Computed values

Formula; Case; Theory; Remark; O 1s XPS binding energy shift (initial-state approximation) referenced to the mean of all O sites in the defect-free film [eV]; Initial-state ΔBE(O 1s) vs. the same atom without the defect [eV]
amorphous InGaZnO4 of low density (5.53 g/cm³); "O atom (bonded to 1 In, 1 Ga and 1 Zn; to 2 In, 1 Ga and 1 Zn without the defect; 2.99 Å from the defect) at interstitial H (charge -1; as a hydroxyl; nearest metals Zn at 2.4 Å, Zn at 2.5 Å, Zn at 2.6 Å, In at 3.3 Å and Ga at 3.4 Å)"; DFT (r2SCAN); "not checked against measurements; a learned potential made the glass; it may ionize in a larger cell; metals trap two of the electrons, and in HSE06 such forms are almost never as stable as charge +1; includes a lasting rearrangement of the glass; without the cell's charged background, about 0.2 eV higher per unit of positive charge; with the core hole its sign may differ"; -0.57; -0.99